Calculated properties

hydroxylated monoclinic HfO2(-111), with 2.3 terminal OH and 2.3 bridging OH per nm², O atom (in C8H19N2OW; bonded to H and W, and to Hf of the surface) of the adsorbed product of the step O-W(NtBu)2(NMe2)* + H2O → O-W(NtBu)2(OH)* + HNMe2 (earlier: W(NtBu)2(NMe2)2 binds at O-H and loses NMe2 as HNMe2), coverage 0.76 per nm² / r2SCAN+rVV10 (remark: the product may have lower forms) / length of the O–H bond 0.96 Å / length of the O–W bond 2.00 Å / distance from adsorbate O to the bonded surface Hf atom 2.29 Å / perpendicular height above the outermost heavy atom of the adsorbate-free substrate 0.3 Å
Ru deposition on an Ru(10-15) substrate by thermal ALD with sequential exposures to Ru(2,3-dimethyl-1,3-butadiene)(CO)<sub>3</sub> and HCOOH, doses: 10 Pa for 2 s then 100 Pa for 10 s, with 5 s purges, dmbd: 2,3-dimethylbutadiene / a mean-field microkinetic model on optB88-vdW//rev-vdW-DF2 (worse than guessing on published processes) (remark: this model missed its lab check; every site acts as a step edge in the model; the precursor already loosens a ligand as it lands; the model has no sink for the precursor's carbon, so any that stays limits growth; self-limited growth) / net growth per cycle (GPC) of Ru at 300 °C 8.1 atoms/nm² / net growth per cycle (GPC) of Ru at 400 °C 5.5 atoms/nm²
amorphous indium gallium zinc oxide with an atomic ratio of In:Ga:Zn = 1:3:6, O atom (bonded to 1 Ga and 2 Zn; to 1 Ga and 3 Zn without the defect; 3.41 Å from the defect) at interstitial H (charge +1; as a hydroxyl; nearest metals Zn at 2.4 Å, Zn at 2.4 Å, Zn at 2.6 Å, Ga at 2.8 Å and Zn at 2.8 Å) / LAK on r2SCAN geometries (remark: such values missed their lab check; a learned potential made the glass; includes a lasting rearrangement of the glass; the sign means little, as η is near 1) / C_Q(¹⁷O) 4.46 MHz
beta-gallium oxide (C2/m, no. 12), point defect Se<sub>O</sub>, charge +1, spin 1/2, on the O site with 3 Ga at a mean 1.91 Å, about C1 symmetry, nucleus: Ga with 5 O at 1.92 to 2.14 Å and 1 Se at 2.40 Å, 2.4 Å from the atom with the most spin / PBEsol on HSE06 geometries (remark: this charge is never the stable one) / e²qQ/h for ⁶⁹Ga -13.8 MHz / net spin within the atom's Voronoi cell 0.002 electrons
the reaction Ti(N(CH3)2)3* → Ti(N(CH3)2)2* + N(CH3)2* on Si/Ti-terminated Ti5Si3(0001) / optB88-vdW//rev-vdW-DF2 (remark: the same calculation in rev-vdW-DF2 missed its lab check; the program warned about an electronic state) / E<sub>a</sub> from the adsorbed reactant 0.41 eV
HF cleavage of the Si-O bond in Si(CH<sub>2</sub>CH<sub>2</sub>CF<sub>3</sub>)(OH)<sub>2</sub>-OSiH<sub>3</sub>, a cluster model of a low-k film or silane monolayer, in aqueous solution, 3 extra explicit H2O, [etchant] = 1 M, associative pathway / PBE0-D3(BJ)/SMD//B3LYP-D4 (remark: this method missed its lab check; in ωB97M-V/SMD it lies below a neighboring minimum, so is no barrier from that side) / free energy of the hydrogen-transfer transition state TS2 with respect to the isolated reactants at 25 °C 52.7 kJ mol⁻¹ / G<sub>rel</sub> of the 3rd TS (Si-O bond-breaking step, T = 25 °C, zero at isolated reactants) 56.6 kJ mol⁻¹
cubic yttrium oxide (Ia-3, no. 206), nearest-neighbor Ca<sub>Y</sub>–N<sub>O</sub> pair, charge -1, spin 1/2, on the Y site with 6 O at a mean 2.28 Å, about C1 symmetry, nucleus: O with 3 Y at 2.23 to 2.29 Å and 1 Ca at 2.31 Å, 3.03 Å from the atom with the most spin / HSE06 / oxygen-17 hyperfine interaction tensor eigenvalue closest to zero -1.42 MHz / intermediate-magnitude principal value of the ¹⁷O hyperfine tensor -1.45 MHz / ¹⁷O HFC principal value A<sub>ii</sub> (greatest in magnitude) -9.83 MHz / core spin-polarisation contribution to A<sub>iso</sub>(¹⁷O) 2.09 MHz
organosilica glass (SiCOH) with equimolar CH3 and Si (model composition Si<sub>22</sub>C<sub>22</sub>O<sub>33</sub>H<sub>66</sub>), reaction Si-CH3 + H2S → Si-SH + CH4 of one molecule with one Si-CH3 bond, at one 1.85 Å bond picked for a low product, with the attacked Si bonded to 2 O and 2 C, and the leaving C to 3 H and 1 Si at angles of 111°, 111° and 112° to the bond, at the transition state / r2SCAN+rVV10 (remark: the glass is a bond-switching model) / Bader charge on Si at the site of attack 2.99 e / Bader charge on the leaving C atom -0.51 e / Bader charge of the molecule-derived S -0.45 e / partial charge (Bader) on the transferred H 0.08 e
alpha-alumina, nearest-neighbor N<sub>O</sub>–Y<sub>Al</sub> pair, charge 0, spin 1/2, about C1 symmetry, nucleus: Al with 5 O at 1.83 to 1.99 Å and 1 N at 1.92 Å, 1.92 Å from the atom with the most spin / r2SCAN on HSE06 geometries (remark: the isotropic part lacks core polarization) / isotropic hyperfine parameter a for ²⁷Al -27.9 MHz / ²⁷Al anisotropic hyperfine constant b (A∥ = a + 2b) 1.14 MHz
interstitial F in amorphous Ga-Zn oxide (Ga:Zn = 1:2), at a site where it rests at charge -1 as a fluoride ion, with F bonded to Zn at 2.05 Å, Zn at 2.05 Å, Zn at 2.09 Å, Zn at 2.44 Å, Fermi level at the conduction band minimum, against ½F2 / r²SCAN (remark: a learned potential made the glass; not checked against measurements; one site in one model) / defect formation energy, q = -1 -3.44 eV
Ge(100)-(2×1), with one OH and one H on each dimer, and every OH on the same side of the row, Zr atom (in Cl3Zr; bonded to 3 Cl, and to 2 O of the surface) of the adsorbed product of the step O-H* + ZrCl4 → O-ZrCl3* + HCl, coverage 0.78 per nm² / HSE06 ΔSCF on r2SCAN+rVV10 geometries (remark: not checked against measurements; the product may have lower forms; less sure, as electrons probably drifted into a level that the hole pulls down; less sure for a transition metal in a compound) / Zr 3d5/2 core-level shift with respect to Zr bound to 4 Cl atoms in gaseous ZrCl<sub>4</sub> -2.83 eV
amorphous SiO<sub>2</sub> with a surface OH density of 4.1 nm⁻², band of the Si-O stretch of OH bonded to Si (mixed with the motion of the slab's own bonds; the lower in wavenumber of 2 such; 2 modes per cell) at the reacting site after the step O-H* + SiH3(NiPr2) → O-SiH3* + HNiPr2, slab model with a cell area of 1.5 nm² / r2SCAN+rVV10 (remark: not checked against measurements; one small patch, and a learned potential made the glass; the product may have lower forms) / per-cell infrared absorption intensity for light polarized normal to the surface 27 km/mol
the gas-phase dissociation Hf(NMe2)2(OH)2⁺ → Hf(NMe2)(OH)2 + NMe2⁺ (rearranged) / ωB97M-V//ωB97X-D3(BJ) (remark: not checked against measurements) / reaction energy for dissociation at 0 K 2.60 eV
single Ti adatom supported on a MoSe<sub>2</sub> monolayer sheet / transition-state theory on HSE06//r2SCAN+rVV10 with r2SCAN+rVV10's prefactor (remark: the same calculation in r2SCAN+rVV10 missed its lab check on barriers) / per-path rate constant for hopping in the lowest-barrier direction at 25 °C 650000 s⁻¹ / per-path rate constant for hopping in the lowest-barrier direction at 100 °C 1.9e+07 s⁻¹ / per-path rate constant for hopping in the lowest-barrier direction at 250 °C 8.6e+08 s⁻¹ / per-path rate constant for hopping in the lowest-barrier direction at 400 °C 7.3e+09 s⁻¹
MoO<sub>2</sub>Cl<sub>2</sub>⁻ formation through loss of neutral H<sub>2</sub>O in DEA to gaseous MoO<sub>2</sub>Cl<sub>2</sub>(OH<sub>2</sub>) / CCSD(T)//ωB97X-D3(BJ) (remark: not checked against measurements; some of this molecule's thresholds have a large triples correction) / thermochemical reaction threshold ΔE(0 K) -2.20 eV
rhombohedral LaAlO3 (R-3c), F on O's site next to a vacancy of La, charge -2 / r²SCAN / Al Bader charge (mean of 2 atoms, 2.4 Å from defect centre) 2.52 e / O Bader charge (mean of 4 atoms, 2.5 Å from defect centre) -1.55 e / O Bader charge (mean of 2 atoms, 3.0 Å from defect centre) -1.55 e / La Bader charge (mean of 2 atoms, 3.0 Å from defect centre) 2.16 e / O Bader charge (mean of 8 atoms, 3.5 Å from defect centre) -1.56 e
h-boron nitride (P6<sub>3</sub>/mmc, no. 194), point defect H<sub>i</sub>, spin-polarized, total moment 0 μB at charge state +1 and 1 μB at charge state 0 / HSE06 (remark: one charge is never the lowest (negative U); the carrier changes its orbital on the way; such barriers missed their lab check, and real ones can be far lower) / classical thermal barrier for hole capture from the 1D configuration-coordinate model, starting charge state 0 0.16 eV
Si-Si scission by HF<sub>2</sub>⁻(aq) (Si model cluster: Si(OH)<sub>3</sub>-SiH<sub>2</sub>SiH<sub>3</sub>), 1 M etchant, 3 more waters treated explicitly, associative channel, distinct from the lowest-lying path found / r2SCAN-D4/SMD//B3LYP-D4 (remark: this method missed its lab check) / ΔG‡ at 25 °C (maximum rise in G from the reactants or any prior minimum) 47.7 kJ mol⁻¹
gaseous InH3(OMe2), name: (dimethyl ether)trihydridoindium / binary-encounter-Bethe (BEB) theory on G0W0 levels//ωB97X-D3(BJ) (remark: not checked against measurements) / incident electron energy at maximum ionization cross section 76 eV
a single N adatom on W(211) / r2SCAN+rVV10 (remark: not checked against measurements; the program warned about an electronic state; the slab's magnetism may be an artefact) / energy change on adsorbing an isolated atom on the surface (negative if bound) -6.611 eV
amorphous indium gallium zinc oxide with an atomic ratio of In:Ga:Zn = 1:3:2, Zn atom (bonded to 4 O; 3.00 Å from the defect) at interstitial H (charge -1; as a hydroxyl; nearest metals Ga at 2.3 Å, Zn at 2.5 Å, Zn at 3.0 Å, In at 3.2 Å and Zn at 3.4 Å) / r²SCAN (remark: not checked against measurements; a learned potential made the glass; metals trap two of the electrons, and in HSE06 such forms are almost never as stable as charge +1; without the cell's charged background, about 0.2 eV higher per unit of positive charge; with the core hole its sign may differ) / ΔE<sub>B</sub>(Zn 1s, initial state) with respect to the pristine-film Zn average 0.35 eV / initial-state Zn 1s core-level binding energy shift relative to the same atom in the defect-free structure 0.12 eV
an O vacancy holding one H in amorphous In-W-Zn oxide (In:W:Zn = 3:1:2), mean over sites / HSE06 (remark: a learned potential made the glass; not checked against measurements) / insertion energy per H into the vacancy from H<sub>2</sub> gas, empty charge state 0, filled charge state +1, E<sub>F</sub> = CBM (negative means favourable) 0.26 eV / insertion energy per H into the vacancy from H<sub>2</sub> gas, empty charge state +2, filled charge state +1, E<sub>F</sub> = CBM (negative means favourable) -0.79 eV
Mg-doped Σ3 (111)[1-10] coherent twin grain boundary of fcc Ir, dopant on Ir site, 1.3 dopant atoms/nm² / r2SCAN + Landauer transport (remark: this method missed its lab check on pure metals' clean boundaries; may not be converged) / excess specific resistance relative to the clean boundary 0.114 fΩ m² / Sharvin-corrected specific resistance 0.212 fΩ m² / mean electron reflectivity 28.6 % / conductance per area from the Landauer formula 1.350 ×10¹⁵ S/m²
bare cubic TaN(100), distorted, surface Ta atom (bonded to 5 N, and to C of the adsorbate; 0.6 Å below the adsorbate-free surface's top heavy atom) beside intact adsorbed CF3COOH, coverage 0.65 per nm² / RPBE ΔSCF on r2SCAN+rVV10 geometries (remark: its lab check passed, but had no case like this; the thin slab distorts; the surface is metastable, as it has a lower form; the slab is probably too thin, so it may be 0.4 eV off; its calibration, in a metal, may not carry over) / Ta 4f7/2 core-level binding energy (CLBE, Fermi-level reference, aligned to one measured peak) 23.42 eV